DFT results

Q: What does hybrid DFT (HSE06) give for FeBPO₄(OH)₂ (space group P3₂21)?
A: The computed bandgap is 3.98 eV.

Task: estimate the hybrid DFT (HSE06) result for CaSb₂H₂F₁₄ (space group P2₁/c).
Answer: computed bandgap 7.53 eV